Simulation summary

(111̄)-oriented monoclinic AlInMgSiO₆ surface (P2₁) by r²SCAN → surface energy per unit area 1.3 J m-2
Ca2FeScO5 (Pmc21) by r²SCAN+U → density ρ 3.57 g cm⁻³
(301̄)-oriented monoclinic Zr₂Hf₂N₅H surface (C2) by RPBE → nitrogen adsorption energy calculated with the RPBE functional 0.68 eV
(202̄1)-oriented trigonal Ba₂O surface (P3̄m1) by r²SCAN+rVV10 → surface energy per unit area 0.4 J m-2